DFT results

TaNbC (space group P3m1), uniaxial [0001] strain of -1.5% by PW91 → density of states within about 0.4 eV of the Fermi level 0.397 states/eV per atom
AuInBr4 (space group R-3m) by r2SCAN → density of states within about 0.4 eV of the Fermi level 0.921 states/eV per atom
W$_{2}$AlN$_{3}$ (space group C2/m), lattice parameters set to W$_{2}$VN$_{3}$ values by PBE → density of states within about 0.4 eV of the Fermi level 0.247 states/eV per atom
NbSiC$_{2}$ (space group Pm) by PBEsol → density of states within about 0.4 eV of the Fermi level 0.310 states/eV per atom
NbVO$_{4}$ (space group Pmn2$_{1}$), uniaxial [010] strain of +2.25% by r2SCAN+rVV10 → density of states within about 0.4 eV of the Fermi level 0.355 states/eV per atom, spin polarisation near the Fermi level 81.97 %, largest spin moment on one atom 1.739 μB
tungsten disulphide (space group P2$_{1}$/c), uniaxial [001] strain of -2% by AM05 → density of states within about 0.4 eV of the Fermi level 0.239 states/eV per atom, energy relative to the unstrained cell 3.844 meV/atom, uniaxial stress, positive in tension -4.069 GPa
V4AlC3 MAX phase (space group P63/mmc), +3% biaxial strain in the (0001) plane by PBE → density of states within about 0.4 eV of the Fermi level 0.512 states/eV per atom, energy relative to the unstrained cell 25.73 meV/atom, mean in-plane stress, positive in tension 12.94 GPa
TiMo$_{2}$NbS$_{8}$ (space group P3m1), uniaxial [1$\bar{1}$00] strain of -1% by optB88-vdW → density of states within about 0.4 eV of the Fermi level 0.282 states/eV per atom, energy relative to the unstrained cell 0.917 meV/atom, uniaxial stress, positive in tension -1.647 GPa
Mo3ReS5Se3 (space group P3m1, No. 156), +2.4% [11-20] uniaxial strain, lateral dimensions fixed by GFN1-xTB (tight binding) (remark: doubtful: it relaxed to a cell whose proportions differ from the given one's by over 8%) → density of states within about 0.4 eV of the Fermi level 0.284 states/eV per atom, energy relative to the unstrained cell 3.900 meV/atom, uniaxial stress, positive in tension 2.834 GPa
K$_{2}$CoSe$_{2}$ (space group Ibam), spin polarization neglected by RPBE → density of states within about 0.4 eV of the Fermi level 1.040 states/eV per atom
Zr$_{2}$SeTe$_{3}$ (space group P3m1) by rVV10 → density of states within about 0.4 eV of the Fermi level 0.420 states/eV per atom, shear modulus (Hill average) 13.40 GPa, Young's modulus (Hill average) 35.46 GPa, elastic constant C11 82.23 GPa, elastic constant C12 31.61 GPa, elastic constant C13 15.05 GPa
HfTa2Nb4N7 (space group Cm), +1% biaxial strain in the (001) plane, other dimensions held by vdW-DF-C09 → density of states within about 0.4 eV of the Fermi level 0.372 states/eV per atom
iron tellurate (space group P4$_{2}$/mnm), spin polarization neglected by PBEsol → density of states within about 0.4 eV of the Fermi level 0.692 states/eV per atom
Hf$_{2}$ZrNbO$_{8}$ (space group P$\bar{4}$m2) by LDA (remark: doubtful) → density of states within about 0.4 eV of the Fermi level 0.262 states/eV per atom
Ga$_{4}$C (space group R$\bar{3}$m), -1% biaxial strain parallel to (0001) by r2SCAN → density of states within about 0.4 eV of the Fermi level 0.191 states/eV per atom, energy relative to the unstrained cell 1.586 meV/atom, mean in-plane stress, positive in tension -1.371 GPa
cobalt aluminide (space group R$\bar{3}$m), spin polarization neglected by PBE → density of states within about 0.4 eV of the Fermi level 1.019 states/eV per atom